Calculated properties

β-Si3N4 (P63/m), (0001) surface, 4.4 Å film
functional: DFT (LDA)
remark: doubtful: it includes the strain energy of another functional's geometry
surface energy γ: 3.21 J/m^2
measured: Si3N4 (phase not stated): mean surface energy = 1.8 J/m² (clean powder)